r2SCAN predicts that the Mn_Co substitutional defect at the Σ11 (113) symmetric [1-10]-tilt grain boundary in fluorite CoSi2 (substituting for Co 2.0 Å from the boundary plane, one solute atom per 0.94 nm²) (remark: not checked against measurements) has an energy of the segregated solute minus that of the solute on a substitutional site in bulk CoSi2 of -0.12 eV.